crystal & space group & theory & root-mean-square Fermi speed ⟨v_F²⟩^(1/2) [10⁵ m/s] & intraband plasma frequency for a-axis polarisation [eV] & b-axis plasma frequency [eV] & plasma energy along the c direction [eV] \\
\hline
Ti6Al2C & P-3m1 & r²SCAN & 1.70 & 1.48 & 1.48 & 2.64 \\